Task: estimate the DFT (PBE) result for In substituting for Pb (site 3 of 3) in Pb5SnSe6 (P2/m) (1 in 10).
Answer: substitution energy 0.54 eV

Q: What does DFT (PBEsol) give for arsenic at the tellurium position (AsTe) (site 1 of 6) in CdHgZnTe₃ (P1, #1) (1 in every 18 substituted) (remark: doubtful)?
A: The substitution energy is 1.03 eV.

Task: estimate the vdW-DF-C09 result for phosphorus at the carbon position (PC) in Hf₃CN₂ (P3̄m1, #164) (1 in every 4 substituted) (remark: doubtful: it includes the strain energy of another functional's geometry).
Answer: substitution energy 1.86 eV

Q: What does r2SCAN+D3(BJ) give for nitrogen at the oxygen position (NO) in orthorhombic HgO (1 in every 16 substituted)?
A: The substitution energy is 3.55 eV.

Task: estimate the DFT (PBEsol) result for chlorine at the selenium position (ClSe) in clausthalite (PbSe) (1 in every 16 substituted).
Answer: substitution energy -0.28 eV

Q: What does DFT (PBE) give for silicon at the arsenic position (SiAs) in icosahedral boron arsenide (B₆As) (1 in every 4 substituted) (remark: doubtful: it includes the strain energy of another functional's geometry)?
A: The substitution energy is 1.53 eV.

Task: estimate the PBE+D3(BJ) result for vanadium at the tungsten position in ordered W₀.₅Mo₀.₅S₂ (P6̄m2, #187) (1 in every 4 substituted).
Answer: substitution energy -0.12 eV

Task: estimate the SevenNet-l3i5 (machine-learned potential) result for gallium at the aluminum position (GaAl) (site 2 of 5) in ordered W₀.₅Mo₀.₅Al₅ (P312, #149) (1 in every 30 substituted).
Answer: substitution energy 0.36 eV

Task: estimate the r2SCAN meta-GGA result for bromine at the sulfur position (BrS) (site 2 of 2) in ordered CdS₀.₇₅Se₀.₂₅ (R3̄m, #166) (1 in every 12 substituted) (remark: doubtful: it includes the strain energy of another functional's geometry).
Answer: substitution energy 0.00 eV

Task: estimate the optB88-vdW result for Al substituting for Sn in CdSnAs2 (R-3m) (1 in 7) (remark: doubtful: it includes the strain energy of another functional's geometry).
Answer: substitution energy -0.51 eV

Q: What does DFT-LDA give for N substituting for S in wurtzite ZnS (P63mc) (1 in 18) (remark: doubtful: it includes the strain energy of another functional's geometry)?
A: The substitution energy is 2.78 eV.

Q: What does DFT (PBEsol) give for phosphorus at the germanium position (PGe) in ordered Si₁.₅Ge₀.₅C (I4̄m2, #119) (1 in every 5 substituted)?
A: The substitution energy is -0.66 eV.